formula  space group  system  theory  EA − EV for Ga [eV]  ionization energy of the deepest defect level, measured from the nearer band edge [eV]
BeGeN2  P21  Ga on Ge's site  r2SCAN, against HSE06's band edges  0.44  0.44